Crystal & Space group & Case & Method & Result \\
\hline
BeZn4Se2Te3 & Cm & at 3 GPa & r2SCAN & lowest optical phonon frequency at Γ (imaginary shown as negative) 46.85 cm^-1; one-third of the trace of the high-frequency dielectric tensor 7.167; n$_{∞}$ (orientational average) 2.677 \\
ordered Ga$_{0.8}$Al$_{0.2}$P$_{0.6}$As$_{0.4}$ & R3m, no. 160 & (10$\bar{1}$0) plane strained biaxially by +3%, remaining dimensions unchanged & PBEsol & lowest optical phonon frequency at Γ (imaginary shown as negative) 46.87 cm^-1 \\
BCo$_{2}$GeLa & I4mm, no. 107 & - & MACE-MPA-0 (machine-learned potential) & lowest optical phonon frequency at Γ (imaginary shown as negative) 106.0 cm^-1 \\
CoSiTa$_{4}$ & I422, no. 97 & uniaxially strained by +0.8% along [110] & PBEsol & lowest optical phonon frequency at Γ (imaginary shown as negative) 90.74 cm^-1 \\
GePb$_{2}$Te$_{3}$ & P$\bar{3}$m1, no. 164 & at p = 2 GPa & PET-OMAD-S (machine-learned potential) & lowest optical phonon frequency at Γ (imaginary shown as negative) 49.43 cm^-1 \\
MgNZr$_{3}$ & Pmmm, no. 47 & - & MACE-MPA-0 (machine-learned potential) & lowest optical phonon frequency at Γ (imaginary shown as negative) 99.54 cm^-1 \\
Ba$_{2}$GaPd$_{3}$ & Pmm2, no. 25 & - & HSE06 & lowest optical phonon frequency at Γ (imaginary shown as negative) 48.05 cm^-1 \\
Al$_{3}$As$_{2}$Sb & P6$_{3}$mc, no. 186 & - & PET-OMat-S (machine-learned potential) & lowest optical phonon frequency at Γ (imaginary shown as negative) 35.30 cm^-1; average lattice thermal conductivity at room temperature 26.67 W/mK; phonon thermal conductivity perpendicular to the c-axis at room temperature 31.45 W/mK; lattice thermal conductivity in the c direction at room temperature 17.12 W/mK; average κ$_{L}$ at room temperature (isotopically pure) 26.96 W/mK \\
Sc2TiGaC & P4/mmm & - & PET-OMat-S (machine-learned potential) & lowest optical phonon frequency at Γ (imaginary shown as negative) 125.7 cm^-1 \\
ordered Ca$_{5}$Mg$_{0.5}$Cd$_{0.5}$ & I4/mmm, no. 139 & - & PBEsol & lowest optical phonon frequency at Γ (imaginary shown as negative) 51.33 cm^-1 \\
Cl$_{4}$SSc$_{4}$Se$_{3}$ & Fmm2, no. 42 & biaxially strained by +2% in the (001) plane & HSE06+D3(BJ) & lowest optical phonon frequency at Γ (imaginary shown as negative) 82.72 cm^-1 \\
ordered Cd$_{0.75}$Hg$_{0.25}$S & P$\bar{4}$3m, no. 215 & - & PBEsol & lowest optical phonon frequency at Γ (imaginary shown as negative) 35.68 cm^-1 \\
Au$_{2}$Pt$_{3}$ & P$\bar{3}$m1, no. 164 & - & PET-OMAD-S (machine-learned potential) & lowest optical phonon frequency at Γ (imaginary shown as negative) 26.44 cm^-1 \\
ordered Sc$_{0.25}$In$_{0.25}$Al$_{0.5}$N & C2/m, no. 12 & at p = 6 GPa & r2SCAN & lowest optical phonon frequency at Γ (imaginary shown as negative) 175.0 cm^-1; average lattice thermal conductivity at room temperature 16.35 W/mK; average κ$_{L}$ at room temperature (isotopically pure) 16.37 W/mK \\
AgAuRb$_{2}$Te$_{2}$ & P$\bar{6}$m2, no. 187 & lattice parameters set to K$_{2}$AgAuTe$_{2}$ values & PBEsol & lowest optical phonon frequency at Γ (imaginary shown as negative) 39.55 cm^-1 \\
ordered MoS$_{0.5}$SeTe$_{0.5}$ & Pm, no. 6 & biaxially strained by +1% in the (001) plane & r2SCAN+D3(BJ) & lowest optical phonon frequency at Γ (imaginary shown as negative) 104.4 cm^-1 \\